Simulation summary

Br6IK (C2/m), cesium at the potassium position, 1 of 4 replaced by DFT (r2SCAN) (remark: doubtful: it includes the strain energy of another functional's geometry) -> substitution energy E_sub -0.30 eV